Simulation summary

[transition-state theory on HSE06-D3(BJ)//r²SCAN+rVV10] non-crystalline SiO2 with 4.1 surface OH groups per square nanometer, H2 adsorbed on a full inhibitor layer of pivalic acid (bound by tBuCOOH + OH* → C5H9O2* + H2O; 2.8 per nm²), 1.45 nm² cell, gas at 10 Pa (remark: r2SCAN+rVV10 missed its lab check on layers' densities and losses; one patch of a glass that a learned potential made; the slab has a lower form): lg θeq for molecular adsorption at 250 °C, with no reactions considered = -7.0